[r²SCAN] W_Ge-doped rutile-type GeO₂ (P42/mnm) at 6.25% Ge-site occupancy (2.2×10^21 cm^-3), periodic array of neutral dopants, at the undoped r2SCAN lattice, site symmetry mmm, no spin-orbit coupling (remark: not checked against measurements; another form is close in energy, and other methods may prefer it; dopant states pin the Fermi level, so the carrier count is an estimate): CBM weight on W = 1.0 %, minority-minus-majority spin splitting of the conduction band minimum (CBM) = 0.032 eV